First-principles data

| Formula | Space group | Functional | Result |
|---|---|---|---|
| Sb3AsN4O4 | P1 | DFT-r2SCAN | density ρ 4.143 g/cm3; mean distance to the closest neighbouring atom 1.850 angstrom; lattice constant a 5.371 angstrom; cell parameter along the b axis 5.395 angstrom; c-axis length 7.781 angstrom; average bond length from Sb to its 4 closest atoms 1.934 angstrom |
| LiCaYF6 | #143 | DFT-HSE06 | bulk modulus B 81 GPa |